Calculated properties

crystal; space group; method; remark; conduction-band effective mass [m0]
SnCs2BrCl3I2; Fmm2, No. 42; r²SCAN; -; 0.43
FeLiI4; I-4, No. 82; r²SCAN; -; 3.92
InHgCsI6; P312, No. 149; MS-B86bl; -; 0.62
Bi3AsSe3Te3; R3m, No. 160; vdW-DF-cx; -; 0.11
AuLiF4; I4/mcm, No. 140; r²SCAN; doubtful; 1.73
InLiS2; P3m1, No. 156; SOGGA; -; 0.55
RbIF6; R-3m, No. 166; TM; doubtful; 3.47
Cd6SSeTe4; P3m1, No. 156; GGA-PBEsol; doubtful: the gap is so narrow that the bands may be inverted; 0.05